First-principles data

Ti8LaCa6LiO24 in Pm, H_i defect by r2SCAN, against HSE06's band edges → formation energy of H_i⁺ at the VBM relative to H2 gas -2.28 eV
LiInO2 in R-3m, interstitial H by r2SCAN, against HSE06's band edges → formation energy of H_i⁺ at the VBM relative to H2 gas -2.19 eV
spinel Ga2CdO4 in Fd-3m, H_i defect by r2SCAN, against HSE06's band edges → formation energy of H_i⁺ at the VBM relative to H2 gas -1.41 eV
cubic spinel Zn2GeO4, H_i defect by r2SCAN, against HSE06's band edges → formation energy of H_i⁺ at the VBM relative to H2 gas -1.36 eV